Calculated properties

Task: estimate the transition-state theory on ωB97M-V//r2SCAN+rVV10 result for tetrakis(ethylmethylamido)hafnium adsorbed on α-cristobalite SiO$_{2}$(101) slab terminated with NH$_{2}$ at 4.9 groups/nm² (in-plane cell area 1.63 nm²) (remark: not checked against measurements; the slab has a lower form; the surface is metastable, as it has a lower form).
Answer: log10 k$_{des}$ (k$_{des}$ in s⁻¹) for desorption of the intact molecule at 150 °C 10.3 and log10 k$_{des}$ (k$_{des}$ in s⁻¹) for desorption of the intact molecule at 250 °C 12.5

Q: What does transition-state theory on optB88-vdW//r2SCAN+rVV10 give for HfCl4 adsorbed on a full inhibitor layer of 1-octanethiol (bound by OctSH → C8H17S* + ½ H2; 6.1 per nm²), less one molecule per cell, on clean tungsten (110) surface (in-plane cell area 1.48 nm²) (remark: not checked against measurements; with estimated vibrations)?
A: The log10 k$_{des}$ (k$_{des}$ in s⁻¹) for desorption of the intact molecule at 150 °C is 12.8.

Task: estimate the transition-state theory on r2SCAN+rVV10 result for Mo(CO)6 adsorbed on a full inhibitor layer of methanethiol (bound by MeSH → CH3S* + ½ H2; 6.2 per nm²) on clean (100)-oriented TiN surface (in-plane cell area 1.78 nm²) (remark: not checked against measurements; with estimated vibrations).
Answer: log10 k$_{des}$ (k$_{des}$ in s⁻¹) for desorption of the intact molecule at 150 °C 12.7

Q: What does transition-state theory on HSE06-D3(BJ)//r2SCAN+rVV10 give for tetrakis(dimethylamido)hafnium adsorbed on a full inhibitor layer of butanoic acid (bound by nPrCOOH + OH* → C4H7O2* + H2O; 5.0 per nm²) on amorphous HfO$_{2}$ surface with an OH density of 6.7 nm⁻² (in-plane cell area 1.19 nm²) (remark: not checked against measurements; one patch of a glass that a learned potential made; with estimated vibrations)?
A: The log10 k$_{des}$ (k$_{des}$ in s⁻¹) for desorption of the intact molecule at 150 °C is 11.8.

Task: estimate the transition-state theory on optB88-vdW//r2SCAN+rVV10 result for HfCl4 adsorbed on a full inhibitor layer of butanethiol (bound by BuSH → C4H9S* + ½ H2; 5.6 per nm²) on clean copper (110) surface (in-plane cell area 1.08 nm²) (remark: not checked against measurements; with estimated vibrations).
Answer: log10 k$_{des}$ (k$_{des}$ in s⁻¹) for desorption of the intact molecule at 150 °C 12.4

Task: estimate the transition-state theory on optB88-vdW//r2SCAN+rVV10 result for tricarbonyl(2,3-dimethylbutadiene)ruthenium adsorbed on (0001) face of beta-Si$_{3}$N$_{4}$ carrying 6.0 silicon-hydrogen bonds and 6.0 NH groups per square nanometre (in-plane cell area 1.50 nm²) (remark: not checked against measurements).
Answer: log10 k$_{des}$ (k$_{des}$ in s⁻¹) for desorption of the intact molecule at 150 °C 10.3, log10 k$_{des}$ (k$_{des}$ in s⁻¹) for desorption of the intact molecule at 250 °C 11.8 and log10 k$_{des}$ (k$_{des}$ in s⁻¹) for desorption of the intact molecule at 350 °C 12.8

Q: What does transition-state theory on HSE06-D3(BJ)//r2SCAN+rVV10 give for H2 adsorbed on O-MoOF$_{3}$*-bearing amorphous Al$_{2}$O$_{3}$ surface with 7.2 OH per nm², made by O-H* + MoOF$_{4}$ → O-MoOF$_{3}$* + HF (in-plane cell area 1.11 nm²) (remark: not checked against measurements; one patch of a glass that a learned potential made; the slab has a lower form)?
A: The log10 k$_{des}$ (k$_{des}$ in s⁻¹) for desorption of the intact molecule at 250 °C is 13.0, the log10 k$_{des}$ (k$_{des}$ in s⁻¹) for desorption of the intact molecule at 350 °C is 13.0 and the log10 k$_{des}$ (k$_{des}$ in s⁻¹) for desorption of the intact molecule at 450 °C is 13.0.